{"formula": "Ba2Ge2Se5", "sg": "Pnma", "xc": "r2SCAN+rVV10, harmonic", "root-mean-square displacement of Ge along one axis at 298 K by r2SCAN with dispersion forces [Å]": 0.121}